DFT results

With r2SCAN+rVV10, we obtain for Se8S(100) surface (space group C2) an ionization energy of 5.4 eV.
With r2SCAN, we obtain for ZnP2N4(11-20) surface (space group R-3) an ionization energy of 5.5 eV.